Q: What does HISS give for RbAlIn<sub>2</sub>I<sub>6</sub> [R3]?
A: The computed bandgap energy is 2.92 eV.

Task: estimate the r²SCAN result for chalcopyrite BeGeN<sub>2</sub> (+2.4% biaxial strain in the (001) plane).
Answer: ΔE vs. the undeformed cell 10.96 meV per atom and average in-plane normal stress (+ tensile, − compressive) 7.933 GPa

Task: estimate the HSE result for Ba<sub>3</sub>PbTa<sub>2</sub>O<sub>9</sub> [P-3m1] (remark: without LO-TO splitting).
Answer: highest phonon wavenumber at q = 0 (without LO–TO splitting) 833 cm-1

Q: What does DD-PBE0+SOC give for RbVOBr<sub>3</sub>Cl [P1]?
A: The computed bandgap energy is 2.67 eV.

Q: What does DD-RSH-CAM give for Cs<sub>2</sub>ZnI<sub>3</sub>Cl [Immm]?
A: The computed bandgap energy is 3.91 eV.

Task: estimate the r²SCAN result for Pt3SiGe [Cmcm].
Answer: electronic DOS in a window of about ±0.4 eV centered on the Fermi energy 0.351 states/eV per atom, Γ-point frequency of the computational cell's topmost phonon branch 359.0 cm-1 and E<sub>mix</sub> (ref. Pt<sub>3</sub>Ge<sub>2</sub> and Pt<sub>3</sub>Si<sub>2</sub>, both Cmcm) -15.18 meV per atom

Q: What does r²SCAN give for ZrTiGe2Si2 [C2]?
A: The electronic DOS in a window of about ±0.2 eV centered on the Fermi energy is 0.335 states/eV per atom, the intraband plasma frequency ω<sub>p</sub> (isotropic average) is 5.313 eV and the ⟨ρλ⟩ (orientational average) is 12.97 10⁻¹⁶ Ω m².

Task: estimate the PBEsol+D3 result for K<sub>5</sub>PS [P4/mmm].
Answer: electron band mass 0.21 m_0

Task: estimate the HSE result for PdAuCu<sub>2</sub> [R3m].
Answer: lowest q = 0 optical phonon frequency ν<sub>opt</sub> (minus sign if imaginary) 56.10 cm-1

Q: What does GGA-PBEsol give for MgTlBiCl<sub>6</sub> [P312]?
A: The computed E<sub>g</sub> (direct) is 3.481 eV.

Q: What does r²SCAN+rVV10 give for PtAgBi<sub>2</sub> [P-3m1]?
A: The volume is 24.1 Å^3/atom.

Task: estimate the rMS-RPBEl result for MoW<sub>2</sub> [Cmme].
Answer: electronic DOS in a window of about ±0.2 eV centered on the Fermi energy 0.507 states/eV per atom